Computed values

Formula	Symmetry	Case	Theory	Remark	Result
4H-SiC	-	Pt substitutional on Si (Pt<sub>Si</sub>), Wyckoff 2b site, 4-fold coordinated by C, mean neighbour distance 1.89 Å	HSE	spin-orbit coupling matters here, and is left out; less sure for a partly filled d or f shell; the host's gap may be too narrow	transition level ε(+2/+1) measured from the VBM 0.62 eV; transition level ε(+2/+1) measured down from the CBM 2.52 eV; transition level ε(+1/0) measured from the VBM 1.15 eV; donor ionization energy (+1/0) 1.99 eV; acceptor ionization energy (0/-1) 1.68 eV; transition level ε(0/-1) measured down from the CBM 1.46 eV
β-Si3N4	P63/m	S on N's site, on the N site with 3 Si neighbours at a mean 1.73 Å, net spin 0 μB at charge +1 and 1 μB at charge 0	DD-r²SCAN	one charge is never the lowest (negative U)	transition level ε(+1/0) measured from the VBM 4.71 eV; donor ionization energy (+1/0) 2.24 eV